Compound	Functional	Remark	Binding energy (at its deepest site, against the free atom, positive if bound) [eV]	Energy relative to the free atom (at the transition state for passing through) [eV]	Energy relative to an adatom on the pristine sheet (at its deepest site) [eV]	Energy relative to an adatom on the pristine sheet (at the transition state for passing through) [eV]
one Na atom on free-standing monolayer 1H-MoS2 with a vacancy of one Mo and all its six S neighbours	RPBE on r2SCAN+rVV10 geometries	the same calculation in r2SCAN+rVV10 missed its lab check; the empty opening is metastable	2.71	-2.16	-1.84	-1.29